DFT results

Within r²SCAN+rVV10//rev-vdW-DF2, the reaction Ru(dmpd)2* → Ru(dmpd)* + dmpd* on Ru(0001) precovered with 7.5 O per nm² (1.59 nm² cell, dmpd: 2,4-dimethylpentadienyl) (remark: the same calculation in rev-vdW-DF2 missed its lab check on clean surfaces' barriers; the barrier may be far too high, as the path may not begin at the reactant's lowest pose; the clean surface's value is doubtful; DFT didn't follow the whole path; the saddle is mainly another motion than the bond's breaking; it binds differently on the clean surface) is found to have a transition-state energy relative to that on the clean surface, both referenced to the gas phase of 0.88 eV.